First-principles data

(1-ethyl-1,4-cyclohexadiene)(ethylbenzene)ruthenium adsorbed on a full inhibitor layer of acetic acid (bound by AcOH + OH* → C2H3O2* + H2O; 3.4 per nm²) on amorphous SiO2 with 4.1 OH per nm² (1.45 nm² cell, gas at 10 Pa) was studied in transition-state theory on optB88-vdW//r2SCAN+rVV10 (remark: not checked against measurements; one patch of a glass that a learned potential made; the slab has a lower form; with estimated vibrations), where its log10(θ) at adsorption-desorption equilibrium for the intact molecule, 250 °C, reactions ignored equals -5.7. Mo(CO)6 adsorbed on a full inhibitor layer of butylamine (bound by BuNH2 → C4H11N*; 1.7 per nm²), less one molecule per cell, on a-Si₃N₄ slab terminated by NH₂ (4.3 nm⁻²) and NH (4.3 nm⁻²) (at a gas pressure of 10 Pa, in a 1.16 nm² simulation cell) was studied in transition-state theory on ωB97M-V//r2SCAN+rVV10 (remark: not checked against measurements; one patch of a glass that a learned potential made; the slab has a lower form; with estimated vibrations), where its log10(θ) at adsorption-desorption equilibrium for the intact molecule, 250 °C, reactions ignored equals -6.9.